DFT results

| formula | symmetry | system | observed | theory | remark | result |
|---|---|---|---|---|---|---|
| hcp cobalt metal | P6_3/mmc, #194 | - | - | DFT (PBE) | doubtful | average electron speed at the Fermi level 3.325 10⁵ m/s |
| thallium(I) metavanadate (010) surface | Pbcm, #57 | film 21.9 angstroms in thickness | - | PBE+U | - | E_vac − E_CBM 3.83 eV |
| ordered Ga0.5Al0.5N | P3m1, #156 | point defect C_{N} (site 5 of 8), dopant: C, 4.17% | - | r2SCAN meta-GGA | - | lattice constant a 3.147 Å; unit-cell parameter c 20.45 Å; average bond length at the dopant site (4 nearest neighbors) 1.949 Å; relative variation of the volume per atom 0.458 % |
| Ga4As3N | P-43m, #215 | point defect Ge_{As}, 1 out of 12 | - | DFT (PBEsol) | - | lattice constant a 5.374 Å; average bond length at the dopant site (4 nearest neighbors) 2.441 Å; relative variation of the volume per atom 0.144 % |
| H4MnO2Cl2 | C2/m, #12 | point defect Se_{Cl}, 1 out of 8 | - | r2SCAN meta-GGA | not the ground state | lattice constant a 7.353 Å; unit-cell parameter b 8.686 Å; unit-cell parameter c 3.681 Å; average bond length at the dopant site (2 nearest neighbors) 2.239 Å; relative variation of the volume per atom -0.012 % |
| TiSnS2Te2 | P3m1, #156 | point defect Cl_{S} (next to 3 Sn), 1 out of 8 | - | r²SCAN+D3(BJ) | - | ΔE_sub -0.04 eV |
| zirconium oxide | - | (010)-cut slab, thickness of about 8 Å, with substitution of the outermost Zr by W | - | DFT (PBEsol) | - | IP 5.56 eV |
| V2S2SeTe | P3m1, #156 | point defect Va_{S}× (site 3 of 4), 36-site supercell | - | PBE+D3(BJ) | - | average outward displacement of the defect's nearest neighbors 0.961 Å; maximum host-atom displacement 2.443 Å |
| InAlPSb | Pmm2 | neutral Al vacancy, 32-atom cell, from the pure elements | - | PET-OMat-S (machine-learned potential) | - | defect formation energy 2.40 eV |
| SbGaSe2Te | R3m, #160 | 2D form, 1-layer | - | PBE+D3(BJ) | doubtful | E_vac − E_CBM 4.29 eV |
| cubic boron monoarsenide (110) surface | F-43m, #216 | film 20.4 angstroms in thickness | - | DFT (PBEsol) | - | IP 5.10 eV |
| dhcp aluminium | P6_3/mmc, #194 | point defect v_{Al}× (site 2 of 2), 48-site supercell | - | PBEsol+D3(BJ) | doubtful | electronic DOS in a window of about ±0.4 eV centered on the Fermi energy 0.426 states/eV per atom |
| PbMnI4 | R-3m, #166 | - | - | HSEsol | - | calculated maximum gap around the Fermi energy 2.896 eV; calculated E_LUMO − E_HOMO 2.896 eV; largest single-site spin moment (m_max) 4.637 μ_B |
| Be12Ta | C2/m, #12 | - | - | revPBE | - | electronic DOS in a window of about ±0.4 eV centered on the Fermi energy 0.181 states/eV per atom |
| bismuth(III) telluride | R-3m, #166 | 2D form, layer count 2 | Bi2Te3 (R-3m): ionisation energy 5.3 eV (photoemission threshold) | DFT-LDA | - | IP 5.03 eV |
| Pt4Se7Te | - | Bi substituting for Se (site 4 of 7) in a sheet, 1 in 14 | - | DFT (PBE) | doubtful | work function φ 4.89 eV |
| NbRu2Al | P4/mmm | (110) surface, 6.6 Å film | - | MACE-MPA-0 (machine-learned potential) | - | surface energy σ 2.10 J/m^2 |
| TaW3 | R-3m | (0001) surface, 4.6 Å film | - | PET-OMAD-S (machine-learned potential) | - | surface energy σ 3.68 J/m^2 |
| SnGe6C | P3m1, #156 | point defect v_{Ge}× (site 4 of 6), 32-atom supercell, referenced to the pure elements | - | SCAN | doubtful: it includes the strain energy of another functional's geometry | defect formation energy 2.42 eV |
| HfSSe | C2/m | sheet, 2 layers | - | PBE+D3(BJ) | - | cleaving energy 0.42 J/m^2 |
| ordered NiCl1.5Br0.5 | C2/m, #12 | - | - | DFT-LDA | doubtful: the gap is so narrow that the bands may be inverted | orientationally averaged effective hole mass (harmonic average) 1.010 m₀ |
| Ga2AlAs3 | Cc | - | - | GFN1-xTB (tight binding) | - | polycrystalline shear wave velocity 2.522 km s⁻¹; elastic-constant Debye temperature T_D 293.5 K |
| MgZnSi2O6 | R3, #146 | point defect F_{i}×, 40-site supercell | - | r2SCAN meta-GGA | - | total spin magnetic moment of the cell 1 μ_B; largest single-site spin moment (m_max) 0.547 μ_B |
| aluminium arsenide | - | (10-10)-cut slab, thickness of about 14 Å, with substitution of the outermost As by N | - | HSE06 hybrid DFT | - | IP 5.14 eV |